Computed values

1T-HfSe2 [P-3m1], +1.5% biaxial strain in the (0001) plane | r2SCAN+rVV10 | energy relative to the unstrained cell 4.958 meV/atom | mean in-plane stress, positive in tension 2.116 GPa
CuMoNbZr [F-43m, no. 216], in the ZrNbMoIr lattice | optB88-vdW | density of states within about 0.2 eV of the Fermi level 0.884 states/eV per atom | mean Fermi velocity 3.790 10⁵ m/s
Li3Te2 [P4mm, no. 99] | HSEsol+SOC | density of states within about 0.2 eV of the Fermi level 0.286 states/eV per atom
GaNi2Co [P4/mmm, no. 123] | r2SCAN | density 9.017 g/cm³ | mean distance to the nearest neighbour 2.506 Å | lattice constant a 3.609 Å | lattice constant c 3.478 Å | mean distance from the Co site to its 12 nearest neighbours 2.522 Å